Compound, System, Method, Remark, Nuclear quadrupole coupling constant C_Q of ¹⁷O [MHz], Asymmetry parameter η of the electric field gradient tensor
reduced-density amorphous InGaZnO4 (ρ = 5.53 g cm⁻³), "O atom (bonded to 2 Ga and 1 Zn at 1.86 to 1.94 Å), melt-quench model no. 5, without defects", r2SCAN, such values missed their lab check; a learned potential made the glass, 5.74, 0.19